{"formula": "Mg2O6ScW", "sg": "P1", "xc": "r²SCAN+U and HSE06", "remark": "signs depend on the cell's orientation", "e21 [C/m2]": -0.43, "e22 [C/m2]": 0.33, "e23 [C/m2]": -0.02, "e24 [C/m2]": 0.22, "e25 [C/m2]": -0.20, "e26 [C/m2]": 0.09}
{"formula": "B6P", "sg": "R-3m", "case": "electrons", "xc": "r²SCAN+SOC", "thermoelectric power at 600 K and a carrier density of 1e+18 cm⁻³ [μV K⁻¹]": -581, "thermoelectric power at 600 K and a carrier density of 1e+19 cm⁻³ [μV K⁻¹]": -384, "thermoelectric power at 600 K and a carrier density of 1e+20 cm⁻³ [μV K⁻¹]": -196, "thermoelectric power at 600 K and a carrier density of 1e+21 cm⁻³ [μV K⁻¹]": -67}
{"formula": "hafnium titanate", "sg": "P-1", "case": "electron transport", "xc": "HSE06+SOC", "remark": "The electrons are so heavy that they may hop rather than move in bands, which the calculation assumes", "thermoelectric power at 900 K and a carrier density of 1e+18 cm⁻³ [μV K⁻¹]": -866, "thermoelectric power at 900 K and a carrier density of 1e+19 cm⁻³ [μV K⁻¹]": -667, "thermoelectric power at 900 K and a carrier density of 1e+20 cm⁻³ [μV K⁻¹]": -469, "thermoelectric power at 900 K and a carrier density of 1e+21 cm⁻³ [μV K⁻¹]": -272}
{"formula": "Cl3NbSe", "sg": "P2/c", "xc": "r²SCAN+rVV10 and r²SCAN", "wavenumber of the most intense infrared band [cm^-1]": 327, "integrated molar absorption coefficient of the strongest IR band [km/mol]": 212, "sum of IR intensities [km/mol]": 773, "largest ωLO among the polar modes [cm^-1]": 379}
{"formula": "LiNb3O8", "sg": "P21/c", "case": "at 300 K", "xc": "DFT (r2SCAN)", "wavenumber below which vibrational modes carry 50% of the heat current [cm^-1]": 57, "wavenumber below which vibrational modes carry 90% of the heat current [cm^-1]": 145}
{"formula": "Ca2O8P2Pd", "sg": "C2/m", "case": "holes", "xc": "HSE06+SOC", "remark": "The holes are so heavy that they may hop rather than move in bands, which the calculation assumes", "thermoelectric power at 600 K and a carrier density of 1e+18 cm⁻³ [μV K⁻¹]": 800, "thermoelectric power at 600 K and a carrier density of 1e+19 cm⁻³ [μV K⁻¹]": 601, "thermoelectric power at 600 K and a carrier density of 1e+20 cm⁻³ [μV K⁻¹]": 402, "thermoelectric power at 600 K and a carrier density of 1e+21 cm⁻³ [μV K⁻¹]": 198}
{"formula": "In2Mg3S6", "sg": "R3", "case": "holes", "xc": "r²SCAN+SOC", "thermoelectric power at 900 K and a carrier density of 1e+18 cm⁻³ [μV K⁻¹]": 738, "thermoelectric power at 900 K and a carrier density of 1e+19 cm⁻³ [μV K⁻¹]": 539, "thermoelectric power at 900 K and a carrier density of 1e+20 cm⁻³ [μV K⁻¹]": 341, "thermoelectric power at 900 K and a carrier density of 1e+21 cm⁻³ [μV K⁻¹]": 144}
{"formula": "F6VZr", "sg": "Fm-3m", "case": "Zr 3d5/2 XPS peak", "xc": "r²SCAN+U", "binding energy relative to the valence band maximum [eV]": 183.23}
{"formula": "BaCu2Pt3", "sg": "P6/mmm", "xc": "PBEsol+SOC", "unscreened plasma energy ħω_pl [eV]": 3.0, "⟨v_F²⟩^(1/2) [×10⁶ m/s]": 0.36, "spin-summed Fermi-level DOS [per eV per atom]": 0.47, "electron-phonon coupling parameter λep": 0.24, "λtr": 0.26, "phonon energy ħω where cumulative λtr(ω) reaches λtr/2 [meV]": 11}
{"formula": "Cd3HgTe4", "sg": "P-4m2", "xc": "r²SCAN+rVV10", "phonon cutoff frequency [cm^-1]": 163, "highest LO phonon frequency at Γ [cm^-1]": 163, "average phonon frequency ⟨ω⟩ [cm^-1]": 97, "Debye temperature ΘD based on the mean phonon frequency ⟨ω⟩ [K]": 186, "widest phononic band gap [cm^-1]": 0, "zero-point vibrational energy [meV atom⁻¹]": 18.0}
{"formula": "LaAgTeS", "sg": "R-3m", "case": "holes", "xc": "HSE06+SOC", "thermoelectric power at 900 K and a carrier density of 1e+18 cm⁻³ [μV K⁻¹]": 629, "thermoelectric power at 900 K and a carrier density of 1e+19 cm⁻³ [μV K⁻¹]": 432, "thermoelectric power at 900 K and a carrier density of 1e+20 cm⁻³ [μV K⁻¹]": 242, "thermoelectric power at 900 K and a carrier density of 1e+21 cm⁻³ [μV K⁻¹]": 108}
{"formula": "AgMgCr4Se8", "sg": "F-43m", "xc": "DFT (r2SCAN)", "Ag-projected mean phonon frequency [cm^-1]": 97, "Mg-projected mean phonon frequency [cm^-1]": 245, "Cr-projected mean phonon frequency [cm^-1]": 206, "Se-projected mean phonon frequency [cm^-1]": 151}
{"formula": "YMnInSe3", "sg": "P21/m", "case": "at 300 K", "xc": "r²SCAN+rVV10", "phonon frequency at 50% of cumulative κ_lat (grain size 100 nm) [cm^-1]": 43, "phonon frequency at 90% of cumulative κ_lat (grain size 100 nm) [cm^-1]": 161}
{"formula": "goethite (FeO(OH))", "sg": "Pnma", "case": "at 600 K", "xc": "r²SCAN+U", "lattice thermal conductivity along the a axis within a single 100 nm grain [W/m·K]": 3.5, "lattice thermal conductivity along the b axis within a single 100 nm grain [W/m·K]": 7.2, "single-grain lattice thermal conductivity κl (c axis, 100 nm grain) [W/m·K]": 3.6}
{"formula": "AlCuF6", "sg": "R-3", "case": "T/K = 600", "xc": "DFT (r2SCAN)", "heat-carrier mean free path (median) [nm]": 13, "median velocity of the phonons responsible for heat conduction [km s⁻¹]": 3.7, "κ-weighted median phonon relaxation time [ps]": 3.2}
{"formula": "Ge3S2Se", "sg": "P21/m", "xc": "r²SCAN and r²SCAN+rVV10", "largest ωLO among the polar modes [cm^-1]": 317}
{"formula": "FeO6Sb2", "sg": "P42/mnm", "xc": "r²SCAN+U", "percentage change in lattice constant a for a volume change of 1%": 0.40, "axial strain εc (%) at a volume strain of 1%": 0.20}
{"formula": "Sc2CrVO6", "sg": "R3", "case": "at 600 K", "xc": "r²SCAN+U", "lattice thermal conductivity along the a axis within a single 100 nm grain [W/m·K]": 5.5, "lattice thermal conductivity along the b axis within a single 100 nm grain [W/m·K]": 5.5, "single-grain lattice thermal conductivity κl (c axis, 100 nm grain) [W/m·K]": 4.8}
{"formula": "C6H4Cl2N2NiO", "sg": "P2/c", "xc": "r²SCAN+rVV10 and HSE06", "wavenumber of the most intense infrared band [cm^-1]": 752, "integrated molar absorption coefficient of the strongest IR band [km/mol]": 176, "sum of IR intensities [km/mol]": 1034, "largest ωLO among the polar modes [cm^-1]": 3227}
{"formula": "eta-AuSn4", "sg": "Ccce", "xc": "PBEsol+SOC", "phonon cutoff energy [meV]": 18}
{"formula": "Ge3SnTe4", "sg": "R3m", "case": "electron transport", "xc": "r²SCAN+SOC", "remark": "The undoped crystal's own electrons and holes change the coefficient by 10 μV/K or more up to 10¹⁸ per cm³ at 300 K, up to 10¹⁹ at 600 K and up to 10²⁰ at 900 K, and the second set's often at heavier doping and lower temperature too. Those values, of which some even have their sign reversed, hang on the gap, and on giving electrons and holes the same relaxation time. r2SCAN usually makes a gap too narrow. HSE06 gives these bands a gap of 0.17 eV", "largest ratio of power factor to scattering time at 300 K with a thermopower of at least 100 μV/K in magnitude [×10¹⁰ W/(m K² s)]": 5.9}
{"formula": "CdF7RbZr", "sg": "Cmcm", "case": "electron transport", "xc": "HSE06+SOC", "thermoelectric power at 600 K and a carrier density of 1e+18 cm⁻³ [μV K⁻¹]": -518, "thermoelectric power at 600 K and a carrier density of 1e+19 cm⁻³ [μV K⁻¹]": -322, "thermoelectric power at 600 K and a carrier density of 1e+20 cm⁻³ [μV K⁻¹]": -143}
{"formula": "MgTe", "sg": "F-43m", "xc": "r²SCAN+rVV10", "Mg-projected mean phonon frequency [cm^-1]": 227, "Te-projected mean phonon frequency [cm^-1]": 93}
{"formula": "stibivanite (VSb2O5)", "sg": "C2/c", "case": "at 600 K", "xc": "r²SCAN+U", "lattice thermal conductivity κL [W/m·K]": 1.5, "kL (no isotope scattering) [W/m·K]": 1.5, "κL at 100 nm grain size [W/m·K]": 1.4, "phonon thermal diffusivity [mm²/s]": 0.60, "CV/V [MJ/(m³ K)]": 2.52, "anharmonic phonon line width in % of frequency (heat-capacity-weighted average)": 5.8}
{"formula": "Sb2Se3", "sg": "P21/c", "case": "at 300 K", "xc": "r²SCAN+rVV10", "median group velocity vg of the heat carriers in the direction of maximum thermal conductivity [km s⁻¹]": 1.4, "median τph (heat carriers, highest-κ direction) [ps]": 15}
{"formula": "Rh2O3(II)-type ferric oxide", "sg": "Pbcn", "xc": "r²SCAN+U", "dNN(Fe–O) [Å]": 1.96}
{"formula": "Ba3In2P4", "sg": "Pnnm", "case": "T/K = 300", "xc": "r²SCAN+rVV10", "median group velocity vg of the heat carriers in the direction of maximum thermal conductivity [km s⁻¹]": 1.6, "median τph (heat carriers, highest-κ direction) [ps]": 18}
{"formula": "bismuth oxysulfide", "sg": "I4/mmm", "case": "holes", "xc": "HSE06+SOC", "thermoelectric power at 300 K and a carrier density of 1e+18 cm⁻³ [μV K⁻¹]": 801, "thermoelectric power at 300 K and a carrier density of 1e+19 cm⁻³ [μV K⁻¹]": 602, "thermoelectric power at 300 K and a carrier density of 1e+20 cm⁻³ [μV K⁻¹]": 404, "thermoelectric power at 300 K and a carrier density of 1e+21 cm⁻³ [μV K⁻¹]": 203}
{"formula": "CaB2C6", "sg": "Fmm2", "case": "at 300 K", "xc": "DFT (r2SCAN)", "wavenumber below which vibrational modes carry 50% of the heat current [cm^-1]": 455, "wavenumber below which vibrational modes carry 90% of the heat current [cm^-1]": 796}
{"formula": "AsIn3Te3", "sg": "Cm", "case": "holes", "xc": "r²SCAN+SOC", "remark": "The undoped crystal's own electrons and holes change the coefficient by 10 μV/K or more up to 10¹⁸ per cm³ at 300 K, up to 10¹⁹ at 600 K and up to 10²⁰ at 900 K, and the second set's often at heavier doping and lower temperature too. Those values, of which some even have their sign reversed, hang on the gap, and on giving electrons and holes the same relaxation time. r2SCAN usually makes a gap too narrow. HSE06 gives these bands a gap of 0.37 eV", "thermoelectric power at 600 K and a carrier density of 1e+18 cm⁻³ [μV K⁻¹]": -54, "thermoelectric power at 600 K and a carrier density of 1e+19 cm⁻³ [μV K⁻¹]": 124, "thermoelectric power at 600 K and a carrier density of 1e+20 cm⁻³ [μV K⁻¹]": 193, "thermoelectric power at 600 K and a carrier density of 1e+21 cm⁻³ [μV K⁻¹]": 47}
{"formula": "MgZnO2", "sg": "Pmc21", "xc": "DFT (r2SCAN)", "compressive thermal stress along a per unit temperature rise in a fixed cell at 300 K [MPa/K]": 2.0, "temperature derivative of thermal pressure in the b direction at 300 K [MPa/K]": 2.0, "temperature derivative of thermal pressure in the c direction at 300 K [MPa/K]": 1.6}
{"formula": "CaO6TeTi", "sg": "P312", "xc": "DFT (r2SCAN)", "remark": "signs depend on the cell's orientation", "frequency-doubling coefficient d22 [pm/V]": 3.35}